Computed values

According to HSE06, a 2D form of Zr₂SSe₃ has a VBM depth below vacuum of 6.3 eV.

At the PBEsol level, a 2D form of W₂MoS₃Se₃ (under an in-plane biaxial strain of +2%) (remark: doubtful) shows a VBM depth below vacuum of 5.4 eV.

According to PBE, a sheet of GaS has a VBM depth below vacuum of 6.2 eV.

At the HSE06 level, a sheet of CdSnBr6 shows a VBM depth below vacuum of 8.1 eV.

At the PBE+D3(BJ) level, a 2D form of Sb₄S₃SeTe₂ (-2.4% in-plane uniaxial strain perpendicular to the shortest lattice vector) (remark: doubtful) shows a VBM depth below vacuum of 5.1 eV.

At the PBE+D3(BJ) level, a 2D form of bismuth telluride (under an in-plane biaxial strain of -1%) shows a VBM depth below vacuum of 5.4 eV.

At the LDA level, a 2D form of Pb₄Te₃Se (remark: doubtful) shows a VBM depth below vacuum of 5.0 eV.

According to PBE0, a 2D form of GeBiInTe₄ (under an in-plane biaxial strain of +0.5%) (remark: doubtful) has a VBM depth below vacuum of 5.6 eV.

At the PBE0@PBE level, a 2D form of germanium monosulfide shows a VBM depth below vacuum of 5.9 eV.

According to WC, a 2D form of CdMg₃O₄ (remark: doubtful) has a VBM depth below vacuum of 4.6 eV.

At the HSEsol level, a sheet of AsSbSeTe2 (remark: doubtful) shows a VBM depth below vacuum of 5.9 eV.

According to rVV10, a sheet of GeSb2Se2Te2 (remark: doubtful) has a VBM depth below vacuum of 4.6 eV.

According to LDA, a sheet of AgCrP2Se6 (+3.6% uniaxial strain in its plane, at right angles to a shortest lattice vector, other dimensions held) has a VBM depth below vacuum of 5.5 eV.

According to PW91, a 2D form of Zr₂SnPtS₈ has a VBM depth below vacuum of 6.3 eV.

According to PBE, a 2D form of W₂S₃Se (+2% uniaxial strain along the shortest lattice vector) (remark: doubtful) has a VBM depth below vacuum of 5.4 eV.

According to LDA, a 2D form of arsenic triselenide (+0.8% uniaxial strain along the shortest lattice vector) has a VBM depth below vacuum of 5.4 eV.